Calculated properties

- slab of Pca2_1 Hf₀.₅Zr₀.₅O₂(111) in contact on both sides with the (111) surface of short-circuited platinum electrodes, 6 cation planes thick, ordered alloy, fcc Pt strained to fit the film, abrupt single-domain model, polarization counted from cubic fluorite, with W in place of all the outermost cations and 1 O added for each outermost cation at its top interface: spin-polarized r2SCAN+rVV10 on geometries relaxed without spin (remark: not checked against measurements; an electrode reconstructed) energy of the up-polarized state relative to the down-polarized state 0.30 J m-2